Simulation summary

Task: estimate the DFT-r2SCAN result for Ag3Sb (Pmmn).
Answer: Fermi-level density of states 0.20 per eV per atom

Q: What does DFT-r2SCAN give for AgFe4Ti5 (P4/mmm, no. 123)?
A: The titanium 3d occupation number per atom is 2.9, the centre of gravity of the occupied Ti 3d states with respect to the Fermi energy is -2.07 eV, the iron 3d occupation number per atom is 6.9, the centre of gravity of the occupied Fe 3d states with respect to the Fermi energy is -1.99 eV, the silver 4d occupation number per atom is 9.7 and the centre of gravity of the occupied Ag 4d states with respect to the Fermi energy is -5.45 eV.

Task: estimate the r2SCAN+U result for Sr3Ti2VO9 (C2/m).
Answer: bandgap pressure coefficient α_P -19.0 meV/GPa, calculated ∂E_g/∂(ln V) 3.46 eV, calculated a_V (lowest direct gap) 3.42 eV, d ln μ/d ln V of the magnetic moment μ 0.72 and inverse volume compressibility 182 GPa

Q: What does DFT-r2SCAN give for DyWO4Cl (C2/m)?
A: The nearest-neighbour W–O distance is 1.76 Å, the nearest-neighbour Dy–O distance is 2.28 Å and the nearest-neighbour Dy–Cl distance is 2.71 Å.

Task: estimate the DFT-r2SCAN result for GaRh3Y2 (R-3m, no. 166).
Answer: yttrium 4d occupation number per atom 2.0, centre of gravity of the occupied Y 4d states with respect to the Fermi energy -2.54 eV, rhodium 4d occupation number per atom 8.4, centre of gravity of the occupied Rh 4d states with respect to the Fermi energy -2.47 eV, gallium 4s occupation number per atom 1.1 and centre of gravity of the occupied Ga 4s states with respect to the Fermi energy -7.41 eV

Task: estimate the r2SCAN+U result for CrLiCl4 (Imma, no. 74).
Answer: conduction-band effective mass 2.30 m₀

Task: estimate the r2SCAN+U result for Ba3Fe2WO9 (P63mc).
Answer: net magnetic moment μ 0.00 Bohr magnetons per atom

Task: estimate the r2SCAN+rVV10 result for C32H20Br4N6NiS4 (P-1, no. 2).
Answer: nickel 3d occupation number per atom 8.7, centre of gravity of the occupied Ni 3d states with respect to the top of the valence band -1.91 eV, carbon 2p occupation number per atom 2.6, centre of gravity of the occupied C 2p states with respect to the top of the valence band -6.57 eV, nitrogen 2p occupation number per atom 3.2 and centre of gravity of the occupied N 2p states with respect to the top of the valence band -5.48 eV